formula	symmetry	method	remark	density of electronic states g(E) within roughly 0.2 eV on either side of the Fermi level [states/eV per atom]	mean Fermi velocity ⟨v_F⟩ [10⁵ m/s]
Mn₃Fe	Pm3̄m	optB88-vdW	doubtful	1.530	3.028